r2SCAN+SOC run on Fe2CrCSn (P4/mmm), (001) biaxial strain, ε = -1% finished: magnetic moment = 0.92 μ_B/atom
r2SCAN+rVV10 run on ZnCoTe2 (P-4m2) finished: magnetic moment = 0.00 μ_B/atom
DFT (PBEsol) run on In4Pt4Co4Zr3Hf (P-43m), parallel spin alignment finished: magnetic moment = 0.33 μ_B/atom
GAM run on NiLaBaSbO6 (Cm) finished: magnetic moment = 0.20 μ_B/atom